Calculated properties

Q: What does r2SCAN+rVV10 with HSE06 band edges give for SrV2O6(001)/AlGaAs2(100) [zincblende (110)]?
A: The valence band discontinuity ΔEv (positive if higher in SrV2O6) is -2.76 eV and the conduction band discontinuity ΔEc (positive if higher in SrV2O6) is -0.30 eV.

Q: What does r2SCAN meta-GGA give for Pt_Ni at the NiGe(212)/Ge(001) interface (0.78×10¹⁴ per cm²) (remark: the contact is strongly strained; an idealized interface; this method failed its lab check)?
A: The E(solute at interface) − E(solute in bulk NiGe) is -0.19 eV.

Q: What does r2SCAN+rVV10 give for ScPt(111) on top of CaMg2Sb2(0001)?
A: The minimum atom–atom distance between film and substrate is 2.83 Å and the interface dipole (ID) is 0.50 eV.

Task: estimate the r2SCAN with HSE06 band edges result for the Sc/diamond(110) interface (remark: this method failed its lab check).
Answer: n-SBH 4.30 eV and p-SBH 1.00 eV

Task: estimate the r2SCAN meta-GGA result for YSi on Si(001), with segregated Bi.
Answer: areal energy density of the interface 1.02 J/m^2

Q: What does r2SCAN+rVV10 with HSE06 band edges give for Sb2TeSe2(0001)/SmSI(0001) (remark: 4f levels left out)?
A: The valence band discontinuity ΔEv (positive if higher in Sb2TeSe2) is 1.63 eV and the conduction band discontinuity ΔEc (positive if higher in Sb2TeSe2) is -1.05 eV.

Task: estimate the r2SCAN meta-GGA result for the AuPb2/β-Ga2O3(010) interface.
Answer: areal energy density of the interface 1.36 J/m^2

Task: estimate the r2SCAN+rVV10 with HSE06 band edges result for Cmcm TaB(010) on F-43m SiC(110) (remark: this method failed a lab check: a barrier's change between two metals on one substrate).
Answer: n-SBH 0.66 eV and p-SBH 1.56 eV